Simulation summary

| formula | space group | method | remark | N(E) within ~0.2 eV of E_F [states/eV per atom] |
|---|---|---|---|---|
| PtNiAl2 | P21, #4 | DFT (LDA) | doubtful | 0.223 |